Sr2GeO4 in P21/m
functional: PBEsol+D3(BJ)
theoretical lowest direct bandgap: 3.666 eV

YLuV2O8 in I-4
functional: PBEsol+SOC
theoretical lowest direct bandgap: 2.629 eV